Calculated properties

Compound & Space group & Theory & Mean distance from Bi to its 7 nearest neighbours [Å] & Mean distance from Sb to its 7 nearest neighbours [Å] \\
\hline
BiSbIn6S12 & #6 & DFT-r2SCAN & 2.911 & 2.888 \\